Simulation summary

Compound  Case  Method  Remark  Quadrupole coupling C_Q of ¹⁷O [MHz]
low-density amorphous InGaZnO4 (5.24 g/cm³)  O atom (bonded to 2 Ga and 1 Zn at 1.82 to 2.14 Å), sample 3, generated by quenching, no defect introduced  HSE06 on r²SCAN geometries  such values missed their lab check; a learned potential made the glass  -5.96